First-principles data

| compound | space group | case | theory | MLFF-predicted migration energy Em of H_i along the easiest route [eV] |
|---|---|---|---|---|
| thortveitite-type Sc2Ge2O7 | C2/m | ion: H, by: interstitial, directions: 1 | a learned potential (on structures that it relaxed and DFT didn't) | 0.607 |
| Mg3TiO2(BO3)2 | P2_1/m, monoclinic | ion: H, by: interstitial, directions: 1 | a learned potential (on structures that it relaxed and DFT didn't) | 0.45 |
| BaCaO2 | R-3m, rhombohedral | ion: H, by: interstitial, directions: 1 | a learned potential (on structures that it relaxed and DFT didn't) | 0.47 |
| Ba3Mn2O8 (barium hypomanganate) | R-3m, rhombohedral | ion: H, by: interstitial, directions: 1 | a learned potential (on structures that it relaxed and DFT didn't) | 0.355 |
| Ge2SbTe4 | C2/m, monoclinic | ion: H, by: interstitial, directions: 1 | a learned potential (on structures that it relaxed and DFT didn't) | 0.19 |
| MgZrO3 | R-3 | ion: H, by: interstitial, directions: 1 | a learned potential (on structures that it relaxed and DFT didn't) | 0.628 |
| ZrNbAl6 | P4/mmm | ion: H, by: interstitial, directions: 1 | a learned potential (on structures that it relaxed and DFT didn't) | 0.31 |
| SrLaMnNbO6 | Pc | ion: H, by: interstitial, directions: 1 | a learned potential (on structures that it relaxed and DFT didn't) | 0.633 |
| Ti2TaC2 | C2/c, monoclinic | ion: H, by: interstitial, directions: 1 | a learned potential (on structures that it relaxed and DFT didn't) | 0.81 |